First-principles data

| crystal | system | functional | remark | initial-state O 1s binding energy relative to the average for oxygen in the defect-free film [eV] | initial-state O 1s core-level shift (CLS) from the same atom's binding energy in the pristine structure [eV] |
|---|---|---|---|---|---|
| low-density amorphous InGaZnO4 (5.53 g/cm³) | O atom (bonded to 1 Ga and 2 Zn; 3.04 Å from the defect) at an O vacancy holding one H (charge -1; as H on metal; the missing O was bonded to 1 In, 1 Ga and 2 Zn; nearest metals Ga at 1.9 Å, Zn at 2.0 Å, In at 2.2 Å, Zn at 2.7 Å and Ga at 3.5 Å) | r2SCAN | not checked against measurements; a learned potential made the glass; it may ionize in a larger cell; metals trap two of the electrons, and in HSE06 such forms are almost never as stable as charge +1; without the cell's charged background, about 0.2 eV higher per unit of positive charge; with the core hole its sign may differ | -0.05 | 0.08 |